r2SCAN+rVV10 run on a-MgAl2O4, reaction Al-O + HF → Al-F + H-O of one molecule with one Al-O bond, single Al–O bond (1.76 Å) selected for a low-lying transition state, with the Al under attack coordinated by 4 O and the leaving O coordinated by 2 Al + 1 Mg, angles to the bond 109° and 151°, product state (remark: a learned potential made the glass; other bonds change too; the attacked bond doesn't fully break) finished: separation between the Al under attack and the departing O = 1.95 Å, Al–F_mol distance at the attacked Al = 1.79 Å, distance between the attacking molecule's fluorine and the transferring hydrogen = 3.39 Å, distance of the transferred hydrogen atom from the leaving oxygen atom = 1.02 Å